At the r²SCAN level, YSc4InN6 (space group Cm) (-4.5% uniaxial strain along [010], other dimensions held) shows an average electron effective mass of 0.31 mₑ.
At the GGA-PBE level, orthorhombic KNa₂S₃ (space group Amm2) (under uniaxial strain of +0.75% in the [100] direction) shows an average electron effective mass of 0.51 mₑ.
At the LDA level, trigonal Ga₃InS₂Se₂ (space group P3m1) (under biaxial strain of +3.6% in the (101̄0) plane) shows an average electron effective mass of 0.13 mₑ.
According to rev-vdW-DF2, rhombohedral B₂Te₃ (space group R3̄c) has an average electron effective mass of 0.19 mₑ.